crystal; space group; case; theory; result
Mo3C2Si; P6_3/mmc; -; DFT-PBEsol; "crystal density 7.996 g/cm3; mean nearest-neighbor separation 2.201 Å; unit-cell parameter a 3.066 Å; c 17.34 Å; average distance from the Mo site to the atoms in its nearest-neighbour shell 2.141 Å"
TiTa2Nb2N5; C2/m; -0.5% biaxial strain in the (001) plane; DFT-PBE; "unit-cell parameter a 9.824 Å; lattice constant b 4.331 Å; c 6.927 Å; crystal density 10.48 g/cm3; mean nearest-neighbor separation 2.140 Å; min. N–1NN distance 2.103 Å"